First-principles data

Calculations on a substrate-free film of 3 cation planes cut parallel to (110) from a halite-type GaN crystal (Fm-3m) (zero adsorbate coverage) with r²SCAN+rVV10 (remark: not checked against measurements; unsure, as the film's gap is nearly or fully closed in r2SCAN+rVV10; it may have no barrier to the lower form; only metastable) yield a relative energy (vs. this slab's lowest-energy structure found) of 679 meV per cation.